ordered As$_{2}$Se$_{1.5}$S$_{1.5}$ (Cm) (temperature: 300, doping: 20) was studied in a constant relaxation time in r²SCAN with spin-orbit coupling, where its S (n-type, 10²⁰ cm⁻³, 300 K, constant τ) equals -96 μV/K and its CRTA Seebeck coefficient α at a p-type carrier density of 10²⁰ cm⁻³ and 300 K equals 189 μV/K.

Mo$_{3}$Nb$_{4}$Ta$_{5}$B$_{4}$C$_{8}$ (Amm2) was studied in DFT (r2SCAN), where its density equals 10.71 g/cm3, its ΔE vs. competing phases equals 11 meV/atom, its cohesive energy equals 7.68 eV atom⁻¹ and its electronic density of states at the Fermi level N(E$_{F}$) equals 0.24 per eV per atom.